Simulation summary

* reaction AlH(N(CH3)3)* → AlH* + N(CH3)3* on Al-terminated γ-TiAl(110): rev-vdW-DF2 Al–N distance in the transition state, breaking bond 2.86 Å, rigid-slab imaginary frequency at the first-order saddle point, given as a positive number 29 cm⁻¹, total net Bader charge of the adsorbed species in the TS geometry -0.11 e, ΔZPE‡ (forward) -0.05 eV
* Al(N(CH3)2)(C2H5)* → Al(C2H5)* + N(CH3)2* on the Al-terminated Al3Ta(110) surface: rev-vdW-DF2 Al–N distance in the transition state, breaking bond 2.98 Å, rigid-slab imaginary frequency at the first-order saddle point, given as a positive number 152 cm⁻¹, total net Bader charge of the adsorbed species in the TS geometry -0.56 e, ΔZPE‡ (forward) -0.04 eV
* formation of AlH2* and N(CH3)3* from AlH2(N(CH3)3)* on the (111)-oriented Rh surface: rev-vdW-DF2 Al–N distance in the transition state, breaking bond 3.28 Å, rigid-slab imaginary frequency at the first-order saddle point, given as a positive number 66 cm⁻¹, total net Bader charge of the adsorbed species in the TS geometry 1.09 e, ΔZPE‡ (forward) -0.08 eV
* dissociation of adsorbed Al(Me-amd)Cl2 into adsorbed AlCl2 and adsorbed Me-amd on the Al/Sc-terminated (111) surface of Al3Sc, Me-amd: N,N'-dimethylacetamidinate: rev-vdW-DF2 Al–N distance in the transition state, breaking bond 2.75 Å, rigid-slab imaginary frequency at the first-order saddle point, given as a positive number 138 cm⁻¹, total net Bader charge of the adsorbed species in the TS geometry -1.42 e, ΔZPE‡ (forward) -0.01 eV